Crystal; System; Theory; Remark; Interatomic distance between the newly bonded Ta and Cl atoms in the product [Å]
a-Ta2O5 surface with OH coverage of 4.7 nm⁻²; etch step *Ta + *OH + HCl(g) + H2O(g) → *Ta-Cl + H2O(g) + H2O(g) (HCl turning OH into H2O, with H2O as the proton's relay), r(Ta–O) 1.90, 1.90, 1.90, 2.04, 2.09 and 2.10 Å in the initial state, 1.27 nm² cell; r2SCAN+rVV10; "one patch of a glass that a learned potential made; the surface is metastable, as it has a lower form"; 2.48